Calculated properties

1. melt-quenched amorphous arsenic-antimony-sulfur (9 at.% As, 18 at.% Sb and 73 at.% S): r²SCAN+D3 (remark: a learned potential made the glass; the network and its density may be an artifact of the potential) formation energy -0.074 eV/atom
2. fcc Co(100) covered by NbAs(001): r²SCAN+rVV10 (remark: the work of separation and contact potential missed their lab checks) work of separation 3.28 J/m², shortest distance across 2.38 Å, contact potential 0.04 eV